Computed values

r²SCAN gives Zr3GeO8 (space group #47) (+1% [010] uniaxial strain) a mean electron mass of 0.38 m_e.

GGA-PBE predicts that cubic aluminium phosphide ((001) biaxial strain, ε = -0.8%) has a mean electron mass of 0.33 m_e.

PBE+D3(BJ) gives MgCd2SnO4 (space group Amm2) (-2% uniaxial strain along [010]) a mean electron mass of 0.32 m_e.

rev-vdW-DF2 predicts that h-boron nitride (space group #194) (-0.8% [1-100] uniaxial strain) has a mean electron mass of 0.52 m_e.

GGA-PBE gives Li3CuC2O6 (space group C2/m) (at 12 GPa) a mean electron mass of 1.46 m_e.

GGA-PBE predicts that ZrSiN2O (space group Cc) (on the lattice of GeSiN2O) has a mean electron mass of 1.62 m_e.

PBE+D3 gives sodium nitrite (space group #44) (-1% [010] uniaxial strain) a mean electron mass of 2.93 m_e.

PBE+D3 predicts that Al4PAs2Sb (space group #6) (remark: doubtful) has a mean electron mass of 0.21 m_e.

GGA-PBE gives GeSn3O8 (space group #12) (remark: doubtful: the gap is so narrow that the bands may be inverted) a mean electron mass of 0.13 m_e.

GFN1-xTB (tight binding) gives GeSi2N4 (space group P21/m) a mean electron mass of 1.00 m_e.

TPSS predicts that BaPbSn2O6 (space group P4/mmm) has a mean electron mass of 0.24 m_e.

DFT-LDA gives Y3In2Al2GaN8 (space group #8) (-2.4% [100] uniaxial strain) (remark: doubtful) a mean electron mass of 0.43 m_e.

GGA-PBEsol gives Al3PAsSb (space group #156) a mean electron mass of 0.33 m_e.

GGA-PBE gives the scandium gallium aluminum oxide Sc2GaAlO6 (space group #146) a mean electron mass of 0.61 m_e.

rev-vdW-DF2 gives CdTeMoO6 (space group #113) ((001) biaxial strain, ε = +1.2%) a mean electron mass of 1.69 m_e.

GFN1-xTB (tight binding) gives W3MoS5Se3 (space group Pm) (remark: doubtful: it relaxed to a cell whose proportions differ from the given one's by over 8%) a mean electron mass of 0.97 m_e.

GGA-PBEsol gives the scandium indium aluminum nitride Sc2InAlN4 (space group #47) (+1.5% (001) biaxial strain, out-of-plane dimension fixed) a mean electron mass of 0.26 m_e.

GGA-PBEsol gives In4AlN5 (space group C2/m) (-1% biaxial strain in the (001) plane) a mean electron mass of 0.11 m_e.

r2SCAN+rVV10 gives W3MoS4Se4 (space group Pm) (-0.75% uniaxial strain along [010]) (remark: doubtful) a mean electron mass of 0.60 m_e.

GGA-PBE predicts that HfTi3O8 (space group Cmmm) (+1.5% biaxial strain in the (010) plane) (remark: doubtful) has a mean electron mass of 1.08 m_e.

GLLB-SC gives Zn3S2Se (space group P3m1) (+4.5% biaxial strain in the (0001) plane) a mean electron mass of 0.16 m_e.

r²SCAN predicts that the calcium hafnium tin oxide Ca2HfSnO6 (space group #25) has a mean electron mass of 0.39 m_e.

r2SCAN+D3(BJ) predicts that the indium gallium sulfide InGa3S4 (space group #156) (remark: doubtful) has a mean electron mass of 0.52 m_e.

GGA-PBE gives GeCP2H5I3 (space group #38) a mean electron mass of 0.50 m_e.

GGA-PBE gives the silver thallium telluride AgTlTe (space group #62) (+1.6% (001) biaxial strain, out-of-plane dimension fixed) (remark: doubtful) a mean electron mass of 0.19 m_e.

GLLB-SC gives Al3B4N7 (space group #8) (at 4 gigapascals) a mean electron mass of 0.62 m_e.

GGA-PBE gives β-tin(IV) nitride (remark: doubtful: the gap is so narrow that the bands may be inverted) a mean electron mass of 0.10 m_e.

optB88-vdW predicts that the lithium silver bromide Li4AgBr5 (space group #139) (at 1 gigapascals) has a mean electron mass of 0.38 m_e.

GGA-PBE predicts that vacancy-ordered double perovskite cesium hexachlorostannate(IV) (space group #225) has a mean electron mass of 0.65 m_e.

mBJ predicts that CSiO4 (space group #109) (+1.2% [110] uniaxial strain) has a mean electron mass of 0.49 m_e.

r²SCAN gives the barium lead tin oxide Ba4PbSn5O15 (space group #123) (under +4.5% shear between [100] and [001]) a mean electron mass of 0.22 m_e.

SCAN predicts that PbF2 (space group Fm-3m) (+2.4% biaxial strain in the (001) plane) has a mean electron mass of 0.76 m_e.